- magnesium nickel palladium antimonide Mg₃Ni₂Pd₄Sb₃ (Imm2, #44): GAM formation energy -0.45 eV/atom
- HgAg₂SiOTe₃ (Cm, #8): MACE-MPA-0 (machine-learned potential) formation energy -0.39 eV/atom
- In₃AlGa₂P₅Bi (Cm, #8): DFT-HSE06 formation energy -0.33 eV/atom
- Sr₄Sb₂O (I4mm, #107): SevenNet-l3i5 (machine-learned potential) formation energy -1.59 eV/atom
- barium magnesium oxide BaMg₄O₅ (C2/m, #12): DFT (LDA) formation energy -2.83 eV/atom
- GaNbO4 (F-43m): DFT-r2SCAN formation energy -2.44 eV/atom
- scandium monosulphide (P6₃/mmc, #194): DFT-r2SCAN formation energy -2.07 eV/atom; vs experiment: ScS (NaCl type, Fm-3m): formation enthalpy -413 kJ/mol (298 K)
- CdHg3SeTe3 (Amm2): mBEEF formation energy -0.33 eV/atom
- V₆NiPt intermetallic (Pm3̄, #200): LAK (remark: doubtful: it includes the strain energy of another functional's geometry) formation energy -0.29 eV/atom
- magnesium scandium titanium nitride MgScTi₂N (P4/mmm, #123): DFT-r2SCAN formation energy -0.81 eV/atom
- Sn4SSe2Te (R3m): RPA@r²SCAN formation energy -0.39 eV/atom
- AlZn₃Pd₃Ba₃Si₂ (Cm, #8): DFT-HSE06 formation energy -0.56 eV/atom
- strontium tin lead telluride SrSnPbTe₃ (Imm2, #44): SCAN+rVV10 formation energy -0.82 eV/atom
- Zn₂MgSSe₂ (I4̄m2, #119): DFT-PBEsol formation energy -0.87 eV/atom
- Ba₂PdCuAl₆ intermetallic (R3̄m, #166): DFT-r2SCAN formation energy -0.39 eV/atom
- La4Te3SeS3 (C2): vdW-DF-cx formation energy -1.86 eV/atom
- HgS (P42/mnm): DFT-HSE06 (remark: doubtful: it includes the strain energy of another functional's geometry) formation energy -0.19 eV/atom; vs experiment: HgS (α (cinnabar), P3121): formation enthalpy -58.2 kJ/mol (298 K)
- CoNi5 (P4/mmm): r²SCAN+rVV10 (remark: doubtful: it includes the strain energy of another functional's geometry) formation energy -0.01 eV/atom
- Ru₄CoAl₅ intermetallic (P4/mmm, #123): PET-OMat-S (machine-learned potential) formation energy -0.62 eV/atom
- L10 RhV: RPA@r²SCAN formation energy -0.39 eV/atom
- AlPS₃ (C2/m, #12): PBEsol+D3 (remark: doubtful: it includes the strain energy of another functional's geometry) formation energy -0.66 eV/atom
- Rb2K2Au4SeS3 (Imm2): DFT-PBEsol formation energy -0.71 eV/atom
- Ga₄PAsSb₂ (P4̄m2, #115): SCAN+rVV10 formation energy -0.20 eV/atom
- zinc aluminum tin nitride ZnAl₂SnN₄ (I4̄, #82): PET-OMAD-S+D3(BJ) (machine-learned potential) formation energy -0.84 eV/atom